1. NbI$_2$Br$_2$ (space group Immm): r2SCAN+rVV10 shifted to the HSE06 gap a-axis refractive index at 589 nm 3.27, refractive index along the b axis at 589 nm 3.23, refractive index along the c axis at 589 nm 2.91
2. Zr2FeIr (space group Fm-3m): r2SCAN meta-GGA Zr-projected spin moment magnitude from a calculation with spin-orbit coupling 0.27 μ_B, Fe-projected spin moment magnitude from a calculation with spin-orbit coupling 1.99 μ_B, Ir-projected spin moment magnitude from a calculation with spin-orbit coupling 0.18 μ_B, total spin moment (SOC included) 1.11 μB per formula unit
3. Th$_3$N$_4$ (thorium(IV) nitride) (space group R$\bar{3}$m): r2SCAN meta-GGA pressure coefficient of the band gap dE_g/dP -18.5 meV/GPa, theoretical hydrostatic deformation potential of the gap (dE_g/dlnV) 2.70 eV, theoretical slope of the minimum direct gap vs. ln(V/V$_0$) 0.97 eV, K 146 GPa
4. BaBi$_5$ (space group Cmmm): r2SCAN+rVV10 CIELAB lightness L* 86, CIELAB a* (+ red, − green) 0.00, CIE b* -1, CIELAB chroma C* 1
5. C32H36AsClNO4Rh (space group P1): r2SCAN+rVV10 electron density-of-states effective mass 7.9 m_e, conduction-band effective DOS at 300 K 5.6e+20 per cm³, energy separation to the next conduction band 0.04 eV, valence-band density-of-states effective mass 20 m_e, effective density of states in the valence band at 300 K 2.3e+21 per cm³, VB1–VB2 splitting 0.49 eV
6. RaGa(BO$_3$)F$_2$ (space group P6$_3$/m): r2SCAN meta-GGA heat of formation -3.03 eV atom⁻¹
7. Rb$_2$NpIr$_3$O$_{12}$ (space group R$\bar{3}$m), 237Np Mössbauer spectrum: r2SCAN meta-GGA neptunium isomer shift referenced to NpAl$_2$ -59 mm/s
8. NaCu$_2$O$_2$ (space group Pnma): r2SCAN+U formation energy relative to the convex hull 0.0 meV atom⁻¹, mass density 5.12 g/cm^3
9. TaNbPt2 (space group Cmmm): r2SCAN meta-GGA CIELAB lightness L* 83, CIELAB a* (+ red, − green) 0.00, CIE b* 5, CIELAB chroma C* 5
10. TiFeZn (space group I4mm): r2SCAN meta-GGA (remark: metallic, and in good metals electrons carry most of the heat) ratio of bulk to shear moduli (K/G) 3.82, longitudinal wave speed c$_L$ 4.82 km s⁻¹, transverse wave speed c$_T$ 2.12 km s⁻¹, mean sound velocity v$_m$ 2.40 km s⁻¹, Debye temperature θ$_D$ 296 K, minimum phonon thermal conductivity 0.87 W m-1 K-1
11. SrNi$_2$F$_6$ (space group P$\bar{3}$1m): r2SCAN+U in-plane (ab) hole effective mass 14 m_e, c-axis hole effective mass 24 m_e
12. Sr$_6$Au$_2$In (space group Immm): r2SCAN meta-GGA heat of formation -0.52 eV atom⁻¹
13. In3SnBr5 (space group P212121): r2SCAN+rVV10 shear modulus 7.5 GPa, Young's modulus E 20.0 GPa, Poisson coefficient 0.34, mass density 5.06 g/cm^3, K 20.8 GPa, A^U 0.52
14. Ni$_2$GaGe (space group P2$_1$): r2SCAN meta-GGA shortest Ni–Ge bond length 2.35 Å, shortest Ni–Ga bond length 2.43 Å
15. NaLiMnO$_3$ (space group C2/m): r2SCAN+U electron density-of-states effective mass 5.0 m_e, conduction-band effective DOS at 300 K 2.8e+20 per cm³, splitting between the lowest CB and the next like-spin CB 0.08 eV, hole effective mass 4.3 m_e, valence-band density-of-states effective mass 9.4 m_e, effective density of states in the valence band at 300 K 7.3e+20 per cm³
16. Ca2CuF6 (space group Cmce): r2SCAN meta-GGA magnetic polarization J 0.10 T